First-principles data

| crystal | symmetry | functional | compression modulus [GPa] |
|---|---|---|---|
| CsCl-type TmCd | Pm-3m | revPBE | 56 |